r2SCAN predicts that MgTiCoPt (space group F-43m) has an average Bader volume of Mg of 5.0 Å^3, an average Bader volume of Ti of 9.8 Å^3, an average Bader volume of Co of 16.6 Å^3 and an average Bader volume of Pt of 26.9 Å^3. r2SCAN gives MnCu₅Au₄ (space group C2/m) an average Bader volume of Mn of 10.8 Å^3, an average Bader volume of Cu of 11.6 Å^3 and an average Bader volume of Au of 18.6 Å^3. r2SCAN predicts that FeRh₄Ir (space group Pmmm) has an average Bader volume of Fe of 10.3 Å^3, an average Bader volume of Rh of 14.1 Å^3 and an average Bader volume of Ir of 15.1 Å^3. r2SCAN gives Nb₅MoMn₄ (space group P4/mmm) an average Bader volume of Nb of 14.4 Å^3, an average Bader volume of Mo of 17.3 Å^3 and an average Bader volume of Mn of 14.5 Å^3. r2SCAN predicts that SrMg3In4 (space group P4/mmm) has an average Bader volume of Sr of 19.7 Å^3, an average Bader volume of Mg of 9.5 Å^3 and an average Bader volume of In of 38.4 Å^3. r²SCAN+rVV10 predicts that Rb₂PtTeS (space group Imm2) has an average Bader volume of Rb of 27.8 Å^3, an average Bader volume of Pt of 26.6 Å^3, an average Bader volume of Te of 38.8 Å^3 and an average Bader volume of S of 29.4 Å^3. r²SCAN+U gives Mg14MnVO16 (space group P4/mmm) an average Bader volume of Mg of 4.5 Å^3, an average Bader volume of Mn of 9.0 Å^3, an average Bader volume of V of 9.4 Å^3 and an average Bader volume of O of 13.9 Å^3. r²SCAN+rVV10 predicts that CsK₂Au₃P₂ (space group R-3m) has an average Bader volume of Cs of 36.5 Å^3, an average Bader volume of K of 20.9 Å^3, an average Bader volume of Au of 26.5 Å^3 and an average Bader volume of P of 29.6 Å^3.